compound	space group	system	theory	result
face-centered cubic Pd	-	+1.5% biaxial strain parallel to (111), zero out-of-plane strain	GGA-PBEsol	basal-plane ρλ 4.261 10⁻¹⁶ Ω m²; (ρλ)_c 3.792 10⁻¹⁶ Ω m²; E_strain 9.044 meV/atom; average in-plane stress (tensile positive) 6.204 GPa
KAu2P2	I4/mmm	-	GGA-PBEsol	basal-plane ρλ 23.48 10⁻¹⁶ Ω m²; (ρλ)_c 14.39 10⁻¹⁶ Ω m²; ν_H 0.360; longitudinal acoustic velocity (polycrystalline average) 3.711 km s⁻¹; transverse sound velocity v_t of the polycrystalline aggregate 1.733 km s⁻¹; Debye temperature from elastic constants 216.8 K
CdSnTe2	R-3m, rhombohedral	-	GGA-PBEsol	basal-plane ρλ 28.86 10⁻¹⁶ Ω m²; (ρλ)_c 27.86 10⁻¹⁶ Ω m²
ZrRhCuSi2	I-4m2, tetragonal	-	GGA-PBEsol	basal-plane ρλ 16.61 10⁻¹⁶ Ω m²; (ρλ)_c 15.88 10⁻¹⁶ Ω m²; ν_H 0.316; longitudinal acoustic velocity (polycrystalline average) 6.279 km s⁻¹; transverse sound velocity v_t of the polycrystalline aggregate 3.257 km s⁻¹; Debye temperature from elastic constants 445.1 K
Al3Zr	P4/mmm, tetragonal	same cell size and shape as Mg3Zr	GGA-PBEsol	basal-plane ρλ 11.85 10⁻¹⁶ Ω m²; (ρλ)_c 10.40 10⁻¹⁶ Ω m²
ScRh2Ag	P4/mmm, tetragonal	-	r²SCAN	basal-plane ρλ 6.742 10⁻¹⁶ Ω m²; (ρλ)_c 10.05 10⁻¹⁶ Ω m²
HfTiZnCu	P4mm, tetragonal	same cell size and shape as HfTiAuCu	GGA-PBEsol	basal-plane ρλ 13.19 10⁻¹⁶ Ω m²; (ρλ)_c 43.65 10⁻¹⁶ Ω m²
TiRh2Pd	P4/mmm	-	r²SCAN	basal-plane ρλ 7.958 10⁻¹⁶ Ω m²; (ρλ)_c 9.217 10⁻¹⁶ Ω m²
AlB2-type MgB2	-	-	GGA-PBEsol	basal-plane ρλ 8.312 10⁻¹⁶ Ω m²; (ρλ)_c 10.65 10⁻¹⁶ Ω m²
SrMgNiGa	R3m	-	r²SCAN	basal-plane ρλ 12.03 10⁻¹⁶ Ω m²; (ρλ)_c 46.77 10⁻¹⁶ Ω m²
TaAgAl	I4mm	on the lattice of TaPtAl	SOGGA	basal-plane ρλ 11.39 10⁻¹⁶ Ω m²; (ρλ)_c 24.59 10⁻¹⁶ Ω m²
Mo2Ir	I4/mmm	-	r²SCAN+SOC	basal-plane ρλ 8.509 10⁻¹⁶ Ω m²; (ρλ)_c 15.68 10⁻¹⁶ Ω m²
bcc Na	-	(111)-plane biaxial strain: -1.5%	r²SCAN	basal-plane ρλ 14.13 10⁻¹⁶ Ω m²; (ρλ)_c 14.16 10⁻¹⁶ Ω m²; average in-plane stress (tensile positive) -0.215 GPa
fcc Ca	Fm-3m	+3% uniaxial strain along [111], other dimensions held	WC	basal-plane ρλ 11.76 10⁻¹⁶ Ω m²; (ρλ)_c 12.90 10⁻¹⁶ Ω m²
PdAgN2	R-3m, rhombohedral	same cell size and shape as PdAgO2	r²SCAN	basal-plane ρλ 9.665 10⁻¹⁶ Ω m²; (ρλ)_c 11.17 10⁻¹⁶ Ω m²
Ca4GaSn	P4/mmm	-	GGA-PBEsol	basal-plane ρλ 20.84 10⁻¹⁶ Ω m²; (ρλ)_c 62.41 10⁻¹⁶ Ω m²; ν_H 0.308; longitudinal acoustic velocity (polycrystalline average) 4.061 km s⁻¹; transverse sound velocity v_t of the polycrystalline aggregate 2.140 km s⁻¹; Debye temperature from elastic constants 221.2 K